Computed values

HSE06 (relaxed in HSE06) run on interstitial H in non-crystalline In-Sc oxide of metal ratio In:Sc = 5:1, average over sites (remark: a learned potential made the glass; probably too shallow; leaves out levels buried in the valence band, so may be too shallow) finished: filled Kohn-Sham level of H relative to the conduction band minimum (charge -1) = -2.08 eV
DD-PBE0 on HSE06 geometries run on monoclinic zirconium oxide [P2_1/c], titanium on the zirconium site adjacent to a vacant oxygen site, charge -1, spin 1/2, on the O site with 3 Zr at a mean 2.09 Å, about C1 symmetry, nucleus: Zr with 6 O at 2.04 to 2.29 Å, 3.85 Å from the atom with the most spin (remark: hardly checked against measurements for such a metal; the isotropic part is numerically unsure by about 3 MHz; the isotropic part lacks core polarization) finished: isotropic ⁹¹Zr hyperfine coupling a = 28.4 MHz
r²SCAN run on TiTaN2 [I41/amd], Na migration by the interstitial mechanism, an ordered alloy finished: Bader charge of Na (at the transition state) = 0.76 e, magnetic moment of Na (at the transition state) = 0 μB, relaxation volume (at the transition state) = 20.7 Å³, shortest Na-N distance (at the transition state) = 1.95 Å, shortest Na-Ti distance (at the transition state) = 2.06 Å
optB88-vdW//rev-vdW-DF2 run on elementary step HCOOH(ad) → HCOO(ad) + H(ad) on acac-modified Ir(111) (ligand density 1.9 nm⁻²), 1.61 nm² cell, acac: acetylacetonate (remark: the same calculation in rev-vdW-DF2 missed its lab check on clean surfaces' barriers) finished: activation barrier from the adsorbed reactant = 0.36 eV, reverse activation barrier from the separately adsorbed products = 1.01 eV
HISS run on rutile titania, ruthenium on the titanium site, net spin moment: 2 μB for charge 0, 1 μB for charge -1 (remark: depends on the cell's size; such values missed their lab check) finished: relaxation energy (charge 0, from the geometry of charge -1) = 0.82 eV, Huang Rhys factor (charge 0, from the geometry of charge -1) = 11, effective phonon energy (charge 0, along the 0/-1 configuration coordinate) = 65 meV, relaxation energy (charge -1, from the geometry of charge 0) = 0.81 eV, Huang Rhys factor (charge -1, from the geometry of charge 0) = 11, effective phonon energy (charge -1, along the 0/-1 configuration coordinate) = 64 meV
r2SCAN+rVV10 run on GaEt3 adsorbed on bare rutile SnO2(110), adsorbed without dissociation, 0.78/nm² (remark: partly dissociated, with a bond stretched by over 18%; the gap nearly closes, so it's sensitive to the cell and method; at best metastable, as a reacted form is lower in r2SCAN+rVV10) finished: net Bader charge on the adsorbate = 0.79 e, vacuum level shift on adsorption = -1.93 eV, magnitude of the adsorbate's Hirshfeld spin moment = 0.96 μB
rev-vdW-DF2 run on PF3(ads) on Rh(100), A = 1.16 nm² finished: work function (6.0 per nm²) = 5.96 eV, mean Bader charge per adsorbate (6.0 per nm²) = 0.04 e, work function (6.9 per nm²) = 5.82 eV, mean Bader charge per adsorbate (6.9 per nm²) = 0.08 e
HSE06 run on tetragonal P42/nmc Hf0.5Zr0.5O2 with Al substituting 3.12% of the cation sites and H substituting 1.56% of the anion sites, σ = 0, single SQS configuration, Zr16Hf15AlO63H (remark: not checked against measurements; the tetragonal cell is distorted, and is tetragonal only on average; the cell is held, and may deform if free) finished: mean optical permittivity = 4.52
rev-vdW-DF2 run on bare Ru(0001) surface, band of the in-plane vibration of H bonded to three Ru (2 modes per cell) at the reacting site after the step Pt(MeCp)Me3 → C9H15Pt* + H* (Pt(MeCp)Me3 dissociates at a C-H bond of the ring's methyl), simulation cell of 1.0 nm² (remark: such values missed their lab check in r2SCAN+rVV10; the product may have lower forms) finished: harmonic wavenumber (intensity-weighted mean) = 691 cm-1
r²SCAN run on cubic Cu3Au [Pm-3m], (100) face, L12 structure, 18.7 Å slab, relaxed in the 1×1 cell, cut between atomic planes 1.87 Å apart, with Cu outermost on one side and Cu and Au on the other, on the side cut with Cu and Au outermost, for the Cu atom 0.11 Å below the outermost atom finished: outward displacement from the bulk site = -0.11 Å, lateral displacement from the bulk site = 0.00 Å, Bader charge = 0.21 e, shortest Cu-Cu distance = 2.553 Å
r²SCAN run on Hf0.5Zr0.5O2 (polar orthorhombic, No. 29) doped with Al and P on 6.25% and 6.25% of the cation sites respectively, fully relaxed (zero stress), one Hf14Zr14Al2P2O64 SQS realization, single ferroelectric domain, Voigt axes 1 ∥ long lattice vector and 3 ∥ P counted from fluorite (remark: not checked against measurements) finished: elastic constant C44 = 76 GPa, elastic constant C55 = 53 GPa, elastic constant C66 = 74 GPa
r2SCAN+rVV10 run on clean p(2×2)-reconstructed Si0.5Ge0.5(100) surface with asymmetric dimers, Cl atom (bonded to Si, and to Si of the surface) of intact adsorbed SiMe3Cl, coverage = 0.82/nm2 (remark: one random arrangement of the alloy; at best metastable, as a reacted form is lower) finished: bond length Cl-Si = 2.16 Å, bond length Cl-Si (to the surface) = 2.48 Å, height above the adsorbate-free surface's top heavy atom = 1.4 Å
r²SCAN run on α-tellurium(IV) oxide, iridium on the tellurium site (remark: this charge state isn't settled) finished: distance from the Ir atom to its nearest neighbour, O (charge -1) = 1.97 Å, displacement of the Ir atom from the lattice site (charge -1) = 0.21 Å
PBEsol run on a 3-atom Pd cluster on bare Si(100), with buckled dimers (p(2×2)), lowest form found, unreacted with the surface (remark: the same calculation in r2SCAN+rVV10 missed its lab check; rests on an intact structure that is metastable against reacting with the surface; the flat form isn't level) finished: energy per atom relative to the bulk metal = -0.08 eV, binding energy per atom against free atoms (positive if bound) = 4.52 eV
r2SCAN+rVV10 run on perovskite SrZrO3 with 1 Ca for Zr and 1 O vacancy in 8 formula units, lowest arrangement found, stress-free, space group P1 (remark: not checked against measurements) finished: share of O in the valence band edge = 0.93, share of O in the conduction band edge = 0.31, share of Sr in the conduction band edge = 0.31, share of Zr in the conduction band edge = 0.21, share of Ca in the conduction band edge = 0.18
PBEsol run on a 4-atom Bi cluster on bare β-Si3N4(0001), lowest form found, unreacted with the surface (remark: the same calculation in r2SCAN+rVV10 missed its lab check; the surface is metastable, as it has a lower form) finished: binding energy per atom against isolated adatoms (positive if bound) = 0.82 eV, energy to detach one atom as an isolated adatom = 0.96 eV, binding energy per atom against free atoms (positive if bound) = 3.89 eV, energy to split into adsorbed clusters of 2 and 2 atoms = 0.79 eV
r²SCAN run on orthorhombic tritantalum pentanitride, erbium on the tantalum site, at the 4c position, 6 × N at ⟨d⟩ = 2.08 Å finished: distance from the Er atom to its nearest neighbour, N (charge +3) = 2.17 Å, displacement of the Er atom from the lattice site (charge +3) = 0.18 Å, distance from the Er atom to its nearest neighbour, N (charge +2) = 2.25 Å, displacement of the Er atom from the lattice site (charge +2) = 0.25 Å
r2SCAN+rVV10 run on amorphous Si46N32C26H28 (SiCN:H, [H] = 21 at.%), reaction Si-H + HCl → Si-Cl + H2 of one molecule with one Si-H bond, one representative site: d(Si–H) = 1.49 Å, attacked Si neighbors 1 H + 1 N + 2 C, leaving H neighbors 1 Si (remark: barely checked against measurements; the glass is a bond-switching model; other bonds change too; this glass's gap and easiest reactions may be those of defects; probably about 0.2 eV too low, to judge by coupled cluster on molecules) finished: transition-state energy (relative to the free gas and the empty glass) = 1.25 eV, activation barrier (from the molecule's lowest state beside the bond) = 0.54 eV
rev-vdW-DF2 run on SiHI2* → SiHI* + I* on Si/Ti-terminated Ti5Si3(0001) (remark: the program warned about an electronic state; further bonds break past the saddle) finished: Si-I distance in the transition state (breaking bond) = 3.03 Å, magnitude of the transition state's imaginary frequency (rigid slab) = 13 cm-1, net Bader charge on the adsorbate in the transition state = -0.87 e, zero-point correction to the forward barrier = -0.03 eV
rev-vdW-DF2 run on amorphous InGaZnO4 with 6.9 OH per nm², band of the Zr-O stretch of O bonded to two Zn and Zr (mixed with the symmetric Zn-O stretch of O bonded to two Zn and Zr; one mode per cell) at the reacting site after the step O-ZrCl3* + H2O → O-ZrCl2(OH)* + HCl (earlier: ZrCl4 binds at O-H and loses Cl as HCl), 1.2 nm² cell (remark: one small patch, and a learned potential made the glass; other bonds also changed, which the equation doesn't show; the product may have lower forms) finished: mean length of the stretching bonds = 1.959 Å
r²SCAN run on In-Ga-Zn oxide (amorphous, 1:2:1 metal atomic ratio), Ga atom (bonded to 4 O; to 5 O without the defect; 2.51 Å from the defect) at an O vacancy holding one H (charge +1; as H on metal; the missing O was bonded to 2 In, 1 Ga and 1 Zn; nearest metals Zn at 2.0 Å, In at 2.2 Å, In at 2.3 Å, Ga at 2.5 Å and In at 3.3 Å) (remark: such values missed their lab check; a learned potential made the glass) finished: quadrupole coupling C_Q of ⁷¹Ga = 12.6 MHz, field-gradient asymmetry η = 0.45
r2SCAN on r2SCAN+rVV10 geometries run on hydroxylated wurtzite ZnO(0001), with 5.6 bridging OH per nm², surface Zn atom (bonded to 4 O; 1.3 Å below the adsorbate-free surface's top heavy atom) beside the adsorbed product of the step OH* + HCOOH → O2CH* + H2O, coverage 0.92 per nm² (remark: the slab has an unscreened polarization field; the product may have lower forms) finished: Bader charge of Zn (ground state) = 1.29 e, Bader charge of Zn (with the core hole, counting its charge) = 1.85 e
r²SCAN run on O vacancy with 2 added H near the a-SiO2/a-InGaZnO4 interface (model 2), within non-crystalline SiO2, 5.7 Å from interface no. 2 (remark: one site in one model; includes a wider rearrangement of the stack; the passivant doesn't stay bonded at the defect; an unsure charge correction; its depth differs with its charge; not checked against measurements) finished: passivation reaction energy (negative if exothermic) exchanging atoms with H2 molecules (Fermi level at mid-gap of amorphous InGaZnO4) = -0.69 eV
r2SCAN+rVV10 run on Sr/Si co-doped rocksalt AlN with 8.33% Sr and 8.33% Si on the cation sites, σ = 0, single SQS configuration, Al40Sr4Si4N48 (remark: this method missed its lab check) finished: energy relative to the wurtzite phase = 455.5 meV per formula unit
HISS run on interstitial O near the interface of HfO2 on Si(001), 0.7 Å into the Si from interface 1, the upper (001) face of Si against HfO2, bonded to 2 Si at charge 0, bonded to 1 Hf + 2 Si at charge -2 (remark: one site in one model; not converged with the cell's size; the same calculation in HSE06 missed its lab check) finished: effective correlation energy U (charge -1) = -2.21 eV
HSE06 run on Ga3AlP4 [P-43m], Cr on Ga's site, an ordered alloy (remark: a charge may not be stable; this method missed its lab check) finished: lowest stable charge = -2 e
r²SCAN run on indium zinc oxide (amorphous, 1 In per 3 Zn), Zn atom (bonded to 4 O; 3.45 Å from the defect) at interstitial H (charge -1; as a hydroxyl; nearest metals Zn at 2.3 Å, Zn at 2.4 Å, Zn at 2.5 Å, Zn at 2.5 Å and Zn at 2.5 Å) (remark: not checked against measurements; a learned potential made the glass; it may ionize in a larger cell; metals trap two of the electrons, and in HSE06 such forms are almost never as stable as charge +1; without the cell's charged background, about 0.2 eV higher per unit of positive charge; with the core hole its sign may differ) finished: initial-state Zn 1s binding-energy shift (relative to its element's mean in the defect-free film) = -0.12 eV, initial-state Zn 1s binding-energy shift (relative to the same atom without the defect) = 0.06 eV
rev-vdW-DF2 run on pristine Pt(111), ordered monolayer of the carboxylic acid C5H10O2 (R-COOH → RCOO* + ½ H2, R = butyl), 5 × 10¹⁴ molecules/cm², 1 per cell (remark: this kind of calculation missed its lab check) finished: monolayer thickness (from the uncoated surface's top atom to the molecules', not counting H) = 7.3 Å
HSE06 on r2SCAN+rVV10 geometries run on antipolar Pbca-Hf0.5Zr0.5O2 with 6.25% of the host cations replaced by barium and 12.5% by niobium, σ = 0, single SQS configuration, Hf13Zr13Nb4Ba2O64 (remark: not checked against measurements) finished: highest filled level relative to the polar Pca21 phase's (aligned at the anions) = 0.02 eV, lowest empty level relative to the polar Pca21 phase's (aligned at the anions) = -0.06 eV
rev-vdW-DF2 run on N(CH3)2 adsorbed on Al-terminated γ-TiAl(110) precovered with 17.5 Al per nm², A = 1.37 nm² finished: net Bader charge on the adsorbate = -0.93 e, work function change on adsorption = -0.45 eV, highest harmonic wavenumber of the adsorbate = 2987 cm-1
r2SCAN ΔSCF on HSE06 geometries run on Si3N4/GaN structure with polar interfaces, N atom (bonded to 2 Si at 1.73 to 1.76 Å and 1 Ga at 1.98 Å; 0.0 Å from the defect's centre; 1.3 Å into the amorphous Si3N4 from the interface at the Ga face (0001) of GaN) at an N dangling bond (backed by two Si and one Ga) (charge +1; 1.3 Å into the amorphous Si3N4 from the interface at the Ga face (0001) of GaN) in a stack (remark: atoms' shifts narrowly missed their lab check; one small model of the interface; includes a wider rearrangement of the stack) finished: core-level N 1s binding-energy shift (relative to the same atom without the defect) = -1.01 eV
r2SCAN+rVV10//rev-vdW-DF2 run on reaction Al(CH3)2Cl* → Al(CH3)2* + Cl* on Al-terminated RuAl(100) precovered with 1.9 PF3 per nm², A = 1.07 nm² (remark: the same calculation in rev-vdW-DF2 missed its lab check on clean surfaces' barriers; an adsorbed state may be short-lived) finished: activation barrier from the adsorbed reactant = 0.53 eV